First-principles data

HSE06 ΔSCF on r2SCAN+rVV10 geometries run on α-cristobalite SiO2(101) with 2.4 OSiMe3 and 2.4 OH per nm², O atom (in C2HF3O2; bonded to C, and to Si of the surface) of reacted CF3COOH (turned into C3H4F3O2 (with CH3 from the slab, on Si)), coverage 0.61 per nm² (remark: not checked against measurements; one of several forms of this termination; other products may be lower) finished: ΔEB(O 1s) relative to C-bonded O in CF3COOH gas = -2.39 eV